{"formula": "Cu segregated at the Σ9 (221)[1-10] symmetric tilt grain boundary in fcc Al", "case": "substituting for Al 2.5 Å from the boundary plane, one solute atom per 0.96 nm²", "xc": "DFT (r2SCAN)", "remark": "this method missed its lab check", "solute binding energy relative to a substitutional site in bulk Al, negative if bound [eV]": 0.01}